DFT results

| Compound | Symmetry | System | Theory | Remark | Result | experimental value |
|---|---|---|---|---|---|---|
| MnNaSb | P4/nmm | -1.5% uniaxial strain along [100], other dimensions held | PBEsol | - | net moment 0.0 μB/atom | - |
| Ge2HgNiY | I-4m2 | - | LDA | without LO-TO splitting | top optical phonon 283 cm-1 | - |
| Ge2LaMnPd | I-4m2 | at 20 GPa | BEEF-vdW | - | volume 17 Å³/atom | - |
| Al3CN2Ti6 | C2/m | on the lattice of Hf6Al3CN2 | r2SCAN-L | - | calculated band gap 0.0 eV | - |
| K2SrLa3Ca6 | I4mm | - | HSE06 | - | density of states within about 0.4 eV of the Fermi level 1.010 states/eV per atom | - |
| 15R-SZn | - | -4.5% uniaxial strain along [1-100], other dimensions held | HSE06 | - | calculated smallest direct gap 3.457 eV | unstrained SZn (cubic, F-43m): band gap = 3.8 eV (single crystal) |
| ScTi2Zn6 | P6/mmm | - | PBEsol | - | lowest optical phonon at the zone centre (negative if imaginary) 96.33 cm⁻¹ | - |
| BDyPtRh2 | P4/mmm | - | PBEsol | - | energy of formation -0.8 eV/atom | - |
| Br4Cs2Pb | C2/m | +2% biaxial strain in the (010) plane, other dimensions held | PBEsol | - | lowest optical phonon at the zone centre (negative if imaginary) 35.10 cm⁻¹; mean electronic relative permittivity 3.634; long-wavelength refractive index (mean over directions) 1.906 | - |
| AgMgZn | I4mm | - | rSCAN | doubtful: it includes the strain energy of another functional's geometry | energy of formation -0.1 eV/atom | - |
| AgIrSi2Zn4 | P-6m2 | - | PET-OMAD-S (machine-learned potential) | without LO-TO splitting | top optical phonon 354 cm-1 | - |
| AlSiCN | P3m1 | -2.4% biaxial strain in the (0001) plane | r²SCAN | - | strain normal to the (0001) plane 0.831 % | - |